formula  symmetry  system  method  remark  a_iso(²⁷Al) [MHz]  b(²⁷Al) = (A∥ − A_iso)/2 [MHz]
wurtzite aluminum nitride  P63mc  Mg dopant on an Al site next to a H interstitial, charge +1, spin 1/2, about Cs symmetry, nucleus: Al with 4 N at 1.87 to 1.91 Å, 1.91 Å from the atom with the most spin  hybrid DFT (HSE06)  the isotropic part lacks core polarization  -27.7  1.71